Y2Ni8GaAl (Cmmm) by DFT-PBEsol -> lattice constant a 4.931 Å, b lattice parameter 8.352 Å, cell parameter along the c axis 7.931 Å, mass per unit volume 7.565 g/cm3, nearest-neighbor distance averaged over all atoms 2.481 Å
Ca2ZrPbO6 (P4/mmm) by DFT-PBE -> Hill shear modulus 65.31 GPa, aggregate Young's modulus Y (VRH) 169.0 GPa, elastic stiffness constant C$_{11}$ 221.3 GPa, elastic stiffness constant C$_{12}$ 121.5 GPa, elastic stiffness constant C$_{13}$ 68.88 GPa